RaRu₂P₂ [I4/mmm, no. 139] by PBEsol => lowest principal resistivity ρ_min at 300 K (phonon scattering only) 19.00 μΩ-cm, electrical resistivity anisotropy ratio (max/min) 1.43, ρ_ph(77 K) from Ziman's resistivity formula 2.89 μΩ-cm, temperature coefficient of the phonon-limited resistivity at 300 K 0.39 % per K, Drude relaxation time at 300 K 22.5 fs, plasma frequency (PBEsol) 3.21 eV
ScTeI [Pmmn, no. 59] by r2SCAN => effective mass of electrons 0.85 m_0
Hf2ZnC [P63/mmc] by PBE => density ρ 10.90 g cm⁻³, energy relative to competing phases 61 meV/atom, crystal binding energy relative to isolated atoms 5.98 eV per atom, DOS at E_F 0.56 per eV per atom
BaMg₄Pt [Cmcm, no. 63] by r2SCAN+rVV10 => formation energy per atom -0.36 eV per atom